| Formula | Symmetry | Method | Average volume per atom [Å³ per atom] |
|---|---|---|---|
| AgAl3 intermetallic | R-3m, rhombohedral | EAM (force field) | 16.6 |